Simulation summary

We ran r²SCAN+rVV10 on La6CoBi2 (space group Amm2) and found that its magnetic moment is 0.14 μB per atom.
We ran r2SCAN meta-GGA on Ga12NiY4 (space group Im-3m) and found that its Im ε_inter at ħω = 3 eV is 16 and its Im ε_inter at ħω = 5 eV is 7.5.
We ran r²SCAN+rVV10 on C12H13ClN2O4 (space group P21) and found that its mean net atomic charge of C from Bader analysis is 0.33 e, its mean net atomic charge of H from Bader analysis is 0.32 e, its mean net atomic charge of O from Bader analysis is -1.26 e, its mean net atomic charge of N from Bader analysis is -1.36 e and its mean net atomic charge of Cl from Bader analysis is -0.28 e.
We ran r2SCAN meta-GGA on Al4Au3MgY2 (space group P-4m2) (remark: metallic, and in good metals electrons carry most of the heat) and found that its ratio of bulk to shear moduli (K/G) is 2.56, its compressional wave velocity is 4.45 km/s, its transverse acoustic velocity is 2.25 km/s, its v_m is 2.53 km/s, its Debye temperature T_D is 278 K and its κ_ph,min is 0.68 W/(m·K).